Computed values

NbCl5 + AlH3 → NbHCl4 + AlH2Cl (gas-phase ligand exchange)
functional: ωB97X-D3(BJ)
entropy change of the reaction at 298 K and 1 bar: 27.9 J/(mol K)
ΔZPVE from reactants to products: 6.5 kJ mol⁻¹

Cu segregant at the Ti-terminated Ru(0001)/TiN(111) coincidence interface, substituting on the most compressed Ru site, one solute atom per 1.01 nm², matched at 16:13 surface cells, rotated by 13.9°, TiN strained by 0.3% and 0.3%
functional: r²SCAN
remark: not checked against measurements; an idealized interface, with no sites tried inside the TiN
segregation energy ΔE_seg from a bulk Ru substitutional site (negative if bound): -0.27 eV

splitting of a free CHF2CN molecule into neutral CHFCN and F fragments, parent molecule: difluoroacetonitrile
functional: B2GP-PLYP-D3(BJ)//ωB97X-D3(BJ)
remark: not checked against measurements
BDE(0 K): 4.50 eV

the reaction Ru(dmbd)(CO)* → Ru(dmbd)* + CO* on Ru/Si-terminated CsCl-type RuSi(110), dmbd: 2,3-dimethylbutadiene
functional: harmonic transition-state theory on rev-vdW-DF2
remark: this method missed its lab check on barriers
log10 of the forward rate constant in s⁻¹ at 200 °C: 6.4
log10 of the forward rate constant in s⁻¹ at 300 °C: 7.5
log10 of the forward rate constant in s⁻¹ at 400 °C: 8.2
log10 k_b (s⁻¹ per site, unit coverages) at 300 °C: 8.1

Pca2₁ Hf0.5Zr0.5O2 with 6.25% Dy on cation sites, compensated by vacancies on 1.56% of O sites, stress-free, one quasi-random Hf15Zr15Dy2O63 cell, uniform polarization reversal through the tetragonal structure
functional: PBEsol
remark: the same calculation in r2SCAN+rVV10 missed its lab check; real films switch at far lower fields
intrinsic switching field from the maximum slope of the energy path, forward: 10.2 MV/cm
E_c,int from the path's maximum slope, backward direction: 8.1 MV/cm

tricarbonyl(2,3-dimethylbutadiene)ruthenium adsorbed on Si(100)-(2×1), with one Cl on each dimer atom, coverage 0.85 per nm², intact
functional: r2SCAN+rVV10
Bader charge on the adsorbate (net, positive for electron loss): -0.01 e
E_vac(after adsorption) − E_vac(before adsorption): 0.03 eV

orthorhombic Al1 Ca1 Pd1 [Pbcm], r2SCAN structure, axes c < a < b
functional: HSE06 + Boltzmann transport with a constant mean free path
remark: not checked against measurements
Δρ_⊥/ρ_0 (orbital, averaged over three axes, Bλ = 100 T·nm): 1.8 %
Δρ_⊥/ρ_0 (orbital, averaged over three axes, Bλ = 1000 T·nm): 51 %
longitudinal orbital MR (three-axis average, field × mean free path = 100 T nm): 0.55 %
longitudinal orbital MR (three-axis average, field × mean free path = 1000 T nm): 11 %

F⁻ attack on Si(OH)3-Cl in water with cleavage of the Si–Cl bond, 3 further explicit waters, etchant at 1 mol/L, an alternative to the lowest path found, direct path with no adduct
functional: PBE0-D3(BJ)/SMD//B3LYP-D4
remark: this method missed its lab check
ΔG‡ at 25 °C (maximum rise in G from the reactants or any prior minimum): 35.3 kJ mol⁻¹

gas-phase reaction cyclo[C(CH2CH3)(SiCl3)CHCHCHCH] → cyclo[C(CHCH3)CHCHCHCH] + SiHCl3
functional: optB88-vdW//PBE0-D3(BJ)
remark: the same calculation in ωB97M-V missed its lab check on main-group barriers
enthalpy barrier at 298 K for one step: 274.8 kJ mol⁻¹

clean Pt(111), O atom (in C5MoO5; bonded to C; O-C 1.14 Å; one of 2 alike) of the adsorbed product of the step Mo(CO)6 → Mo(CO)5* + CO*, coverage 0.94 per nm²
functional: r2SCAN ΔSCF on r2SCAN+rVV10 geometries
remark: its lab check passed, but had no case like this; the program warned about the relaxation's electronic state; the product may have lower forms
O 1s XPS peak position on a Fermi-referenced binding-energy scale calibrated with one measured line: 532.02 eV

W [Im-3m], free-standing 1.19 nm thick (111) film, 13 atomic layers, 300 K, current along [10-1]
functional: RPBE on rescaled r2SCAN geometries
remark: not checked against measurements
ballistic conductance per unit width at E − E_F = -0.2 eV: 8.35 G₀/nm
ballistic conductance per unit width at E − E_F = -0.1 eV: 7.07 G₀/nm
ballistic conductance per unit width at E − E_F = +0.1 eV: 6.83 G₀/nm
ballistic conductance per unit width at E − E_F = +0.2 eV: 5.86 G₀/nm

amorphous InGaZnO4 (cooled at 3 K/ps), O atom (bonded to 1 In, 1 Ga and 1 Zn at 1.83 to 2.02 Å), defect-free, quenched sample 5
functional: r²SCAN
remark: such values missed their lab check; a learned potential made the glass
¹⁷O quadrupole coupling constant (C_Q): 5.22 MHz
electric field gradient asymmetry parameter: 0.31

[HfCl2(H2O)5]²⁺ complex in water, distorted pentagonal bipyramidal, singlet
functional: B3LYP-D4/C-PCM with no outer waters
harmonic frequency of the highest-energy normal mode: 3810 cm⁻¹

gas-phase reaction PH2(CF3) → PH + CHF3
functional: transition-state theory on PBE0-D3(BJ)//ωB97M-V
remark: not checked against measurements; the products need a change of spin
log10 k∞ (s⁻¹) at 200 °C: -19.5
log10 k∞ (s⁻¹) at 300 °C: -13.7
log10 k∞ (s⁻¹) at 400 °C: -9.6

the reaction H2O* → OH* + H* on Mo(111)
functional: harmonic transition-state theory on rev-vdW-DF2
remark: this method missed its lab check on barriers
log10 of the forward rate constant in s⁻¹ at 200 °C: 9.2
log10 of the forward rate constant in s⁻¹ at 300 °C: 9.8
log10 of the forward rate constant in s⁻¹ at 400 °C: 10.2
log10 k_b (s⁻¹ per site, unit coverages) at 300 °C: 0.3
reactive sticking coefficient at 300 °C (log10): 0.0

amorphous HfO2 with 6.7 OH per nm², reaction O-[C3H9Si]* + Hf(OtBu)4 → O-Hf(OtBu)3* + [C3H9Si]OtBu (Hf(OtBu)4 = tetrakis(tert-butoxo)hafnium) at a full inhibitor layer of (dimethylamino)trimethylsilane (bound by SiMe3(NMe2) + H* → SiC3H9* + C2H7N; 2.5 per nm²), less one molecule per cell,, 1.19 nm² cell
functional: ωB97M-V//r2SCAN+rVV10
remark: not checked against measurements; one patch of a glass that a learned potential made; the separated products may be too high
reaction energy between isolated reactants and isolated products: -0.41 eV